Calculated properties

Calculations on ZrSnO4 (P2/c, no. 13) with r2SCANh (remark: without LO-TO splitting) yield a highest optical phonon frequency at Γ of 765 1/cm. Calculations on cubic zirconium oxide(111) surface with r2SCAN+rVV10 yield a surface formation energy of 1.28 J/m2. In experiments on ZrO2 (monoclinic, P21/c), the mean surface energy is 1.9 J/m² (surface enthalpy, derived from calorimetric data).